First-principles data

According to DFT-r2SCAN, Gd4C2Br3 (Pnma) has an interband ε_2 at 0.5 eV of 6.0, an interband ε_2 at 0.75 eV of 1.8, an interband ε_2 at 1 eV of 2.3, an interband ε_2 at 1.25 eV of 2.0, an interband ε_2 at 1.5 eV of 2.3 and an interband ε_2 at 2 eV of 4.0.
According to DFT-r2SCAN, Y4FeB14 (P4/mnc) has an Y-4d N(E_F) per eV per Y atom of 0.33, a Fe-3d N(E_F) per eV per Fe atom of 0.87 and a B-2p N(E_F) per eV per B atom of 0.094.
According to DFT-HSE06, CsPr(CO3)2 (P-1) (remark: 4f levels left out) has a calculated band gap E_g of 6.46 eV.
According to r2SCAN+rVV10, La2PtTe (R3m) has a wavelength of the dip in reflectivity of 620 nm and a dip reflectance of 19 %.
At the DFT-HSE06 level, K2AgCr2O8·2H2O (P-1) shows a calculated band gap E_g of 2.29 eV.
At the DFT-r2SCAN level, W4Mo (I4/m) shows a modulus of rigidity (G) of 153 GPa, a Young's modulus of 395 GPa, a Poisson's ratio ν of 0.29, a density ρ of 17.4 g/cc, a bulk modulus of elasticity of 311 GPa and a universal anisotropy index A^U of 0.05.
According to r2SCAN+rVV10, Tl3CrSb2Te6 (C2/m) has a main component V_zz of the EFG tensor at Cr of 0.48 ×10²¹ V/m², a chromium electric field gradient (EFG) asymmetry parameter of 0.33, a magnitude of C_Q(Cr) of 1.73 MHz, a highest zero-field quadrupole resonance frequency of the Cr nuclei of 0.881 MHz, a main component V_zz of the EFG tensor at Sb of 0.69 ×10²¹ V/m² and an antimony electric field gradient (EFG) asymmetry parameter of 0.42.
At the DFT-r2SCAN level, La4GaCBi (Cmcm) shows a main component V_zz of the EFG tensor at Ga of -3.76 ×10²¹ V/m², a gallium electric field gradient (EFG) asymmetry parameter of 0.11, a magnitude of C_Q(Ga) of 15.5 MHz, a highest zero-field quadrupole resonance frequency of the Ga nuclei of 7.79 MHz, a main component V_zz of the EFG tensor at C of 1.59 ×10²¹ V/m² and a carbon electric field gradient (EFG) asymmetry parameter of 0.16.